crystal  space group  case  measured  functional  remark  electron band mass [m_e]
NaAlPb2O6  R3  -  -  DFT-r2SCAN  -  0.28
trigonal Zn5MgSe6  P3m1  -  -  DFT-PBEsol  -  0.11
MgCd7SSe7  P3m1  -  -  DFT-r2SCAN  -  0.12
monoclinic Li2SiSe3  Cc  -  -  TASK  doubtful  1.77
AgBS2  C2/c  -  -  r2SCAN+rVV10  -  0.76
orthorhombic Rb4I3BrF4  Amm2  -  -  DFT-r2SCAN  -  0.97
tetragonal Fr2AsOF5  I4mm  -  -  LMBJ  -  1.84
CaZnGeS4  I-4  -  -  vdW-DF-cx  -  0.45
BaSrI3Cl  R3m  -  -  DFT-HSE06  -  0.63
rhombohedral IrCo3Sb4Te4  R3  -  -  LDA+U  doubtful: the gap is so narrow that the bands may be inverted  1.38
monoclinic CdMg2TeSe2  Cc  -  -  TM  -  0.18
Zn3Hg2Te5  R3m  -  -  DFT-r2SCAN  -  0.05
tetragonal ordered Rb0.5K0.5CaAs  P4mm  -  -  DFT-PBEsol  -  0.23
NaCl-type strontia  -  at 8 GPa  SrO (Fm-3m) at ambient pressure: electron mass 0.77 m_e (polaron, Hall mobility)  LDA (VWN)  -  0.48
monoclinic LuClI2  P2_1/m  -  -  HSE06+D3(BJ)  doubtful  0.78
monoclinic silver(I) metaphosphate  C2/m  -  -  DFT-PBEsol  -  0.42